Computed values

## SiC (Pmc2$_1$), element: Cu
r²SCAN results
calculated energy gap E$_g$ of the copper-filled host: 0.00 eV